[r2SCAN] orthorhombic Sc4Ga3Si in Pmm2, orthorhombic: surface energy for the energetically favored orientation and termination = 1.29 J m-2, work function Φ for the most stable facet and termination = 4.09 eV
[a hydrogen-like model (on r2SCAN+rVV10's band mass)] trigonal Cd3Te2S in P3m1, trigonal, bismuth substitutional on cadmium (remark: a hydrogen-like estimate): donor transition level below the conduction band minimum = 0.02 eV, ionisation energy of the defect's deepest level with respect to the closer band edge = 0.02 eV